First-principles data

We ran r²SCAN on the Mössbauer signal from 99Ru nuclei in RuRhZnSb in F-43m and found that its isomer shift against Ru metal (Ru) is -0.78 mm/s and its quadrupole coupling (Ru) is 0.00 mm/s.

We ran r²SCAN on the Mössbauer signal from 99Ru nuclei in Ca$_{2}$RuGa$_{2}$ in Immm and found that its isomer shift against Ru metal (Ru) is -0.27 mm/s, its quadrupole coupling (Ru) is -0.24 mm/s, its field gradient Vzz (Ru) is -3.15 ×10²¹ V/m² and its field gradient's asymmetry (Ru) is 0.54.

When the 99Ru Mössbauer spectrum of YMgRu in P21/c is calculated with r²SCAN, the isomer shift against Ru metal (Ru) is 0.14 mm/s, the quadrupole coupling (Ru) is 0.34 mm/s, the field gradient Vzz (Ru) is 4.34 ×10²¹ V/m² and the field gradient's asymmetry (Ru) is 0.37.

We ran r²SCAN on the 99Ru nuclear gamma resonance (NGR) spectrum of Pt2IrRuLa8 in P2/m, #10 and found that its isomer shift against Ru metal (Ru) is 0.41 mm/s, its quadrupole coupling (Ru) is 0.57 mm/s, its field gradient Vzz (Ru) is 7.30 ×10²¹ V/m² and its field gradient's asymmetry (Ru) is 0.89.

When the 99Ru Mössbauer spectrum of Sc3Co2RuSn3 in P-62m is calculated with r²SCAN, the isomer shift against Ru metal (Ru) is -0.53 mm/s, the quadrupole coupling (Ru) is 1.35 mm/s, the field gradient Vzz (Ru) is 17.4 ×10²¹ V/m² and the field gradient's asymmetry (Ru) is 0.03.

We ran r²SCAN on the Mössbauer signal from 99Ru nuclei in SmRu$_{2}$Ge$_{2}$ in I4/mmm and found that its isomer shift against Ru metal (Ru) is -0.46 mm/s, its quadrupole coupling (Ru) is 0.34 mm/s, its field gradient Vzz (Ru) is 4.41 ×10²¹ V/m² and its field gradient's asymmetry (Ru) is 0.00.

We ran r²SCAN on the 99Ru Mössbauer spectrum of CaRuIrSi2 in I-4m2 and found that its isomer shift against Ru metal (Ru) is -0.36 mm/s, its quadrupole coupling (Ru) is 0.31 mm/s, its field gradient Vzz (Ru) is 3.99 ×10²¹ V/m² and its field gradient's asymmetry (Ru) is 0.00.

We ran r²SCAN on the 99Ru Mössbauer spectrum of Y4RuPd in C2/c and found that its isomer shift against Ru metal (Ru) is 0.19 mm/s, its quadrupole coupling (Ru) is 1.11 mm/s, its field gradient Vzz (Ru) is 14.3 ×10²¹ V/m² and its field gradient's asymmetry (Ru) is 0.62.

We ran r²SCAN on the Mössbauer signal from 99Ru nuclei in Ru$_{2}$VIn in P4/mmm and found that its isomer shift against Ru metal (Ru) is -0.29 mm/s, its quadrupole coupling (Ru) is -0.04 mm/s, its field gradient Vzz (Ru) is -0.51 ×10²¹ V/m² and its field gradient's asymmetry (Ru) is 0.00.

We ran r²SCAN on the Mössbauer signal from 99Ru nuclei in V$_{2}$Ru$_{2}$Ge in R-3m and found that its isomer shift against Ru metal (Ru) is -0.22 mm/s, its quadrupole coupling (Ru) is -0.24 mm/s, its field gradient Vzz (Ru) is -3.07 ×10²¹ V/m² and its field gradient's asymmetry (Ru) is 0.00.

We ran r²SCAN on the Mössbauer signal from 99Ru nuclei in La$_{2}$RuZn$_{6}$ in C2/m and found that its isomer shift against Ru metal (Ru) is -0.38 mm/s, its quadrupole coupling (Ru) is 0.43 mm/s, its field gradient Vzz (Ru) is 5.58 ×10²¹ V/m² and its field gradient's asymmetry (Ru) is 0.11.

When the Mössbauer signal from 99Ru nuclei in Mg$_{2}$FeRuP$_{2}$ in Ibam is calculated with r²SCAN, the isomer shift against Ru metal (Ru) is -0.44 mm/s, the quadrupole coupling (Ru) is 0.32 mm/s, the field gradient Vzz (Ru) is 4.12 ×10²¹ V/m² and the field gradient's asymmetry (Ru) is 0.57.

We ran r²SCAN on the 99Ru Mössbauer spectrum of HfRuPtCu in Pmmm and found that its isomer shift against Ru metal (Ru) is -0.29 mm/s, its quadrupole coupling (Ru) is -0.49 mm/s, its field gradient Vzz (Ru) is -6.29 ×10²¹ V/m² and its field gradient's asymmetry (Ru) is 0.62.

We ran r²SCAN on the Mössbauer signal from 99Ru nuclei in V$_{2}$RuC in R-3m and found that its isomer shift against Ru metal (Ru) is 0.02 mm/s, its quadrupole coupling (Ru) is -0.28 mm/s, its field gradient Vzz (Ru) is -3.62 ×10²¹ V/m² and its field gradient's asymmetry (Ru) is 0.00.

We ran r²SCAN on the Mössbauer signal from 99Ru nuclei in La$_{3}$Ru$_{4}$Ga$_{4}$ in I-43m and found that its isomer shift against Ru metal (Ru) is -0.25 mm/s, its quadrupole coupling (Ru) is -0.43 mm/s, its field gradient Vzz (Ru) is -5.52 ×10²¹ V/m² and its field gradient's asymmetry (Ru) is 0.00.

When the Mössbauer signal from 99Ru nuclei in TiMnRu$_{2}$ in P4/mmm is calculated with r²SCAN, the isomer shift against Ru metal (Ru) is -0.08 mm/s, the quadrupole coupling (Ru) is 0.10 mm/s, the field gradient Vzz (Ru) is 1.32 ×10²¹ V/m² and the field gradient's asymmetry (Ru) is 0.90.

We ran r²SCAN on the Mössbauer signal from 99Ru nuclei in RuRhAl$_{2}$ in P4/mmm and found that its isomer shift against Ru metal (Ru) is -0.41 mm/s, its quadrupole coupling (Ru) is 0.19 mm/s, its field gradient Vzz (Ru) is 2.40 ×10²¹ V/m² and its field gradient's asymmetry (Ru) is 0.00.

When the Mössbauer signal from 99Ru nuclei in CaRu$_{2}$GeP in I4mm is calculated with r²SCAN, the isomer shift against Ru metal (Ru) is -0.45 mm/s, the quadrupole coupling (Ru) is 0.38 mm/s, the field gradient Vzz (Ru) is 4.86 ×10²¹ V/m² and the field gradient's asymmetry (Ru) is 0.24.

When the Mössbauer signal from 99Ru nuclei in Cr$_{3}$Ru in P4/mmm is calculated with r²SCAN, the isomer shift against Ru metal (Ru) is -0.02 mm/s, the quadrupole coupling (Ru) is -0.02 mm/s, the field gradient Vzz (Ru) is -0.23 ×10²¹ V/m² and the field gradient's asymmetry (Ru) is 0.00.

When the Mössbauer signal from 99Ru nuclei in monostrontium ruthenate in R-3c is calculated with r²SCAN, the isomer shift against Ru metal (Ru) is -0.33 mm/s, the quadrupole coupling (Ru) is -0.07 mm/s, the field gradient Vzz (Ru) is -0.88 ×10²¹ V/m² and the field gradient's asymmetry (Ru) is 0.00.

We ran r²SCAN on the 99Ru Mössbauer spectrum of Nb4RuPt3 in Pmmm and found that its isomer shift against Ru metal (Ru) is -0.10 mm/s, its quadrupole coupling (Ru) is 0.07 mm/s, its field gradient Vzz (Ru) is 0.84 ×10²¹ V/m² and its field gradient's asymmetry (Ru) is 0.54.

When the Mössbauer signal from 99Ru nuclei in Mg$_{8}$RuZn$_{2}$ in C2/m is calculated with r²SCAN, the isomer shift against Ru metal (Ru) is -0.43 mm/s, the quadrupole coupling (Ru) is -0.19 mm/s, the field gradient Vzz (Ru) is -2.46 ×10²¹ V/m² and the field gradient's asymmetry (Ru) is 0.40.

When the Mössbauer signal from 99Ru nuclei in Sc$_{2}$RuAl in P4/mmm is calculated with r²SCAN, the isomer shift against Ru metal (Ru) is -0.06 mm/s, the quadrupole coupling (Ru) is 0.31 mm/s, the field gradient Vzz (Ru) is 4.06 ×10²¹ V/m² and the field gradient's asymmetry (Ru) is 0.00.

We ran r²SCAN on the Mössbauer signal from 99Ru nuclei in ZrRuAl in Pnma and found that its isomer shift against Ru metal (Ru) is 0.06 mm/s, its quadrupole coupling (Ru) is 0.71 mm/s, its field gradient Vzz (Ru) is 9.12 ×10²¹ V/m² and its field gradient's asymmetry (Ru) is 0.58.

When the Mössbauer signal from 99Ru nuclei in SrRu$_{2}$Ge$_{2}$ in Fddd is calculated with r²SCAN, the isomer shift against Ru metal (Ru) is -0.39 mm/s, the quadrupole coupling (Ru) is 0.56 mm/s, the field gradient Vzz (Ru) is 7.20 ×10²¹ V/m² and the field gradient's asymmetry (Ru) is 0.16.

When the Mössbauer signal from 99Ru nuclei in Ti$_{3}$Mn$_{2}$RuSi$_{3}$ in Amm2 is calculated with r²SCAN, the isomer shift against Ru metal (Ru) is -0.18 mm/s, the quadrupole coupling (Ru) is 0.87 mm/s, the field gradient Vzz (Ru) is 11.2 ×10²¹ V/m² and the field gradient's asymmetry (Ru) is 0.17.

When the 99Ru Mössbauer spectrum of RuI2Br in Ama2 is calculated with r2SCAN+rVV10, the isomer shift against Ru metal (Ru) is -0.74 mm/s, the quadrupole coupling (Ru) is 0.25 mm/s, the field gradient Vzz (Ru) is 3.24 ×10²¹ V/m² and the field gradient's asymmetry (Ru) is 0.58.

We ran r²SCAN on the Mössbauer signal from 99Ru nuclei in Sr$_{6}$MgRu$_{2}$O$_{12}$ in C2/m and found that its isomer shift against Ru metal (Ru) is 0.09 mm/s, its quadrupole coupling (Ru) is 0.12 mm/s, its field gradient Vzz (Ru) is 1.49 ×10²¹ V/m² and its field gradient's asymmetry (Ru) is 0.44.

When the Mössbauer signal from 99Ru nuclei in Sc$_{8}$Ru$_{2}$Al in Imm2 is calculated with r²SCAN, the isomer shift against Ru metal (Ru) is 0.16 mm/s, the quadrupole coupling (Ru) is 0.60 mm/s, the field gradient Vzz (Ru) is 7.77 ×10²¹ V/m² and the field gradient's asymmetry (Ru) is 0.70.

When the Mössbauer signal from 99Ru nuclei in Ba$_{3}$RuO$_{7}$ in P4/mbm is calculated with r²SCAN, the isomer shift against Ru metal (Ru) is 0.79 mm/s, the quadrupole coupling (Ru) is -0.18 mm/s, the field gradient Vzz (Ru) is -2.37 ×10²¹ V/m² and the field gradient's asymmetry (Ru) is 0.82.

When the Mössbauer signal from 99Ru nuclei in MgRu$_{2}$Ge$_{2}$ in P4/mbm is calculated with r²SCAN, the isomer shift against Ru metal (Ru) is -0.57 mm/s, the quadrupole coupling (Ru) is 0.14 mm/s, the field gradient Vzz (Ru) is 1.79 ×10²¹ V/m² and the field gradient's asymmetry (Ru) is 0.76.

When the Mössbauer signal from 99Ru nuclei in SrRu$_{4}$B$_{4}$ in P4$_{2}$/n is calculated with r²SCAN, the isomer shift against Ru metal (Ru) is -0.14 mm/s, the quadrupole coupling (Ru) is 0.74 mm/s, the field gradient Vzz (Ru) is 9.56 ×10²¹ V/m² and the field gradient's asymmetry (Ru) is 0.44.